Computed values

- amorphous In-Zn-O with In:Zn = 2:1, In atom (bonded to 5 O at 2.08 to 2.27 Å), defect-free, quenched sample 2: LAK on r2SCAN geometries (remark: such values missed their lab check, which had only other elements; a learned potential made the glass) quadrupole coupling C_Q of ¹¹⁵In 279 MHz
- gas-phase reaction GaMe2(tBu) → GaHMe2 + Me2C=CH2: transition-state theory on ωB97M-V//PBE0-D3(BJ) (remark: not checked against measurements) log10 of the high-pressure rate constant in s⁻¹ (200 °C) -5.0, log10 of the high-pressure rate constant in s⁻¹ (300 °C) -2.0, log10 of the high-pressure rate constant in s⁻¹ (400 °C) 0.2
- non-crystalline In–Ga–Zn oxide with [In]:[Ga]:[Zn] = 1:4:1, Ga atom (neighbours O at 1.83, 1.85, 1.87 and 1.94 Å; nearest metal Zn at 2.78 Å; 4.77 Å from the defect) at an O vacancy (charge +1; the missing O was bonded to 1 Ga and 2 Zn; nearest metals Zn at 1.6 Å, Ga at 2.0 Å, Zn at 2.2 Å, Ga at 3.2 Å and In at 3.6 Å): r2SCAN meta-GGA (remark: not checked against measurements; a learned potential made the glass; this method's Ga and In couplings were 30 to 70% too small in two measured radicals; the isotropic part lacks core polarization; this form is never the stable one in HSE06) isotropic ⁶⁹Ga hyperfine coupling 47.5 MHz, principal ⁶⁹Ga hyperfine value (smallest in size) 45.1 MHz, principal ⁶⁹Ga hyperfine value (middle in size) 45.3 MHz, principal ⁶⁹Ga hyperfine value (largest in size) 52.2 MHz
- gas-phase silylation Ru(EtCp)2 + SiH4 → Ru(EtCp)(SiH3) + EtCpH, EtCpH: 1-ethylcyclopentadiene: transition-state theory with Eckart tunneling on PBE0-D3(BJ)//ωB97X-D3(BJ) (remark: not checked against measurements; in ωB97M-V at 300 °C it's limited by the products' separation, so only an upper bound) log10 of the rate constant in cm³ molecule⁻¹ s⁻¹ (100 °C, high-pressure limit) -46.4, log10 of the rate constant in cm³ molecule⁻¹ s⁻¹ (200 °C, high-pressure limit) -37.8, log10 of the rate constant in cm³ molecule⁻¹ s⁻¹ (300 °C, high-pressure limit) -32.2, log10 of the rate constant in cm³ molecule⁻¹ s⁻¹ (400 °C, high-pressure limit) -28.2
- α-Si3N4 in P31c, interstitial B: HSE06 hybrid DFT (remark: a lower state may be missing; the guest may have taken a host atom's site; the host's gap may be too narrow; this method missed its lab check) transition level above valence band (+2/+1) 2.06 eV, transition level below conduction band (+2/+1) 4.08 eV, transition level above valence band (+1/-1) 3.62 eV, transition level below conduction band (+1/-1) 2.51 eV
- formerly bare MgO(100) after exchanging 11.4 O per nm² for F at 2 F per O, 1.41 nm² cell: r2SCAN+rVV10 (remark: a rebuilt layer, which a real surface needn't reach; the slab may be too thin) mean Bader charge (added F bonded to 3 Mg, with at least one of those over 0.6 Å above it) -0.92 e, mean F-Mg bond length (added F bonded to 3 Mg, with at least one of those over 0.6 Å above it) 1.988 Å
- hydroxylated m-HfO₂(-111) with terminal and bridging OH coverages of 2.3 and 2.3 nm⁻², C atom (bonded to 3 H and Al; C-Al 1.98 Å) of intact adsorbed AlMe2Cl, coverage 0.76 per nm²: r2SCAN ΔSCF on r2SCAN+rVV10 geometries (remark: its lab check passed, but had no case like this) core-level C 1s binding energy (from the vacuum level of the adsorbate-free surface, calibrated to one measured line) 288.33 eV
- an O vacancy near the interface of amorphous SiO2 on amorphous InGaZnO4 (model 2), 1.7 Å into the amorphous SiO2 from interface 1, at a site bonded to 2 Si: HISS (remark: one site in one model; a metastable level in HSE06; a nearby site is lower; a lower state of another sort isn't counted; includes a wider rearrangement of the stack; not converged with the cell's size; the same calculation in HSE06 missed its lab check) transition level above valence band of amorphous InGaZnO4 (+2/+1) 3.13 eV, transition level above valence band of amorphous InGaZnO4 (+1/0) 2.62 eV
- α-cristobalite SiO2(101) with 4.9 single silanols per nm², C atom (in C7H12NZr; bonded to 3 H and N; one of 2 alike) of the adsorbed product of the step O-Zr(C5H5)(NMe2)2* → O-ZrH(C5H5)(NMe2)* + MeN=CH2 (earlier: ZrCp(NMe2)3 binds at O-H and loses NMe2 as HNMe2), coverage 0.61 per nm²: HSE06 ΔSCF on r2SCAN+rVV10 geometries (remark: not checked against measurements; the product may have lower forms) core-level C 1s binding-energy shift (relative to C bonded to 3 H and N in gaseous ZrCp(NMe2)3) 0.05 eV
- Zr-substituted rutile TiO₂ (6 Zr_Ti per 8-f.u. cell), one quasi-random cell, stress-free, space group Cm: HSE06 on r2SCAN+rVV10 geometries (remark: not checked against measurements) calculated band gap 4.34 eV
- oxygen vacancy near the a-HfO₂/a-InGa₃Zn₂O₈ interface, 5.8 Å into the amorphous HfO2 from interface 1, total charge +1, reaction: H in the O vacancy → the vacancy + H on a nearby anion: HSE06 hybrid DFT (remark: one path at one site in one model; may include a change elsewhere in the stack; not checked against measurements) forward barrier 2.62 eV
- surface reaction TaF₅* + SiI₃* ⟶ TaF₄* + SiFI₃* on the Si-terminated TaSi₂(10-12) slab: r2SCAN+rVV10//rev-vdW-DF2 (remark: this method puts whole depositions too far uphill) reaction energy (each species adsorbed separately) 0.44 eV